Os incorporated on the Zr sublattice in monoclinic ZrO2 (P21/c, No. 14) (charge +1, spin 3/2, about C1 symmetry, nucleus: Zr with 7 O at 2.04 to 2.25 Å, 3.22 Å from the atom with the most spin) was studied in DD-PBE0 on HSE06 geometries (remark: hardly checked against measurements for such a metal; the isotropic part lacks core polarization), where its ⁹¹Zr anisotropic hyperfine coupling constant b (A∥ = a + 2b) equals -0.85 MHz.
the reaction Ir(CH2CHCHCH2)(Cp)* + H* → Ir(CH2CHCHCH2)* + CpH* on Ir(100) was studied in rev-vdW-DF2 (remark: this method missed its lab check; the path may rise further; only an estimate, as no saddle converged), where its Ea relative to separately adsorbed reactants equals 0.75 eV.
The reaction O-Hf(NMe2)3* + O3 → O-Hf(NMe2)2(NMeCH2-OOOH)* (oxidant's insertion; following O-H* + Hf(NMe2)4 → O-Hf(NMe2)3* + HNMe2; the grafted Hf is bonded to two O of the surface) on hydroxylated monoclinic HfO2(-111), with 2.3 terminal OH and 2.3 bridging OH per nm² (1.31 nm² cell) was studied in r²SCAN+rVV10 (remark: not checked against measurements), where its ΔE_rxn from the separated reactants to the product, at the most favourable site found equals -2.90 eV.
Cl migration by the interstitial mechanism in RuTi (Pm-3m) was studied in PBEsol on rescaled r²SCAN geometries (remark: not checked against measurements), where its activation barrier for 3D migration neglecting zero-point vibrational energy equals 1.21 eV and its ZPE-corrected 3D migration barrier (ZPE from r2SCAN) equals 1.19 eV.
An O atom (bonded to 4 Zn at 1.96 to 2.00 Å) in amorphous Ga-Zn oxide (Ga:Zn = 1:2) (defect-free, quenched sample 4) was studied in HSE06 on r²SCAN geometries (remark: such values missed their lab check; a learned potential made the glass), where its C_Q(¹⁷O) equals 2.22 MHz.
the gas-phase dissociative electron attachment e⁻ + Ti(SiMe3)(OMe)3 → Ti(SiMe3)(OMe)2 + OCH3⁻ was studied in PBE0-D3(BJ)//ωB97X-D3(BJ) (remark: not checked against measurements), where its thermochemical threshold Eth(0 K) equals 2.94 eV.
Pt diffusion by exchange with a vacancy in V2AlC (P63/mmc, No. 194) (Al-site substitutional–vacancy pair, vacancy also on the Al site) was studied in optB86b-vdW on r²SCAN geometries (remark: the same calculation in r2SCAN missed its lab check; diffusion in real samples may be far faster), where its Q with thermal equilibrium vacancies (relative to bulk Al) equals 3.80 eV.
Within PBE0-D3(BJ)//ωB97X-D3(BJ), the dissociation of gaseous Mn(NH2)(CO)3 into Mn(NH2)(CO)2 and CO (remark: not checked against measurements; a ground state's spin is unsure) is found to have a dissociation energy at 0 K of 1.03 eV.
the dissociation of adsorbed Al(CH3)2Cl into adsorbed Al(CH3)2 and Cl on CO-precovered Al/Ni-terminated NiAl(110) (8.5 CO/nm²) (periodic surface cell of 0.94 square nanometres) was studied in rev-vdW-DF2 (remark: this method missed its lab check on clean surfaces' barriers; the saddle has no imaginary mode on a rigid slab), where its activation energy from the adsorbed reactant equals 0.36 eV.
F incorporated on the O sublattice adjacent to F incorporated on the O sublattice in alpha-Al2O3 (R-3c, No. 167) (charge +1, spin 1/2, about C2 symmetry, nucleus: O with 4 Al at 1.86 to 2.03 Å, 1.86 Å from the atom with the most spin, mean of 2 alike) was studied in r²SCAN on HSE06 geometries (remark: this charge is never the stable one; in a test radical the isotropic part was over 25% off the all-electron value), where its isotropic hyperfine parameter a for ¹⁷O equals -65.2 MHz and its ¹⁷O anisotropic hfi parameter (A∥ − a)/2 equals -4.22 MHz.
Nd-doped antipolar orthorhombic Pbca ZrO2 with 6.25% Nd on the cation sites and 1.56% charge-compensating O vacancies on the O sites (film constrained in plane to the (111) net of the polar phase, biaxially strained by 0%, own lowest-energy orientation, alloy modeled by one Zr30Nd2O63 SQS) was studied in HSE06 on r²SCAN+rVV10 geometries (remark: not checked against measurements; 4f levels left out), where its calculated energy band gap (counting any defect levels) equals 4.97 eV.
tetragonal (P42/nmc) Hf0.5Zr0.5O2 with Sr on 3.12% of the cation sites, compensating vacancies on 1.56% of the O sites and uncompensated vacancies on 3.12% of the O sites (stress-free, one quasi-random Zr16Hf15SrO61 cell) was studied in r²SCAN+rVV10 (remark: the tetragonal cell is distorted, and is tetragonal only on average), where its effective coordination of O atoms equals 3.4 and its mean bond length around O equals 2.146 Å.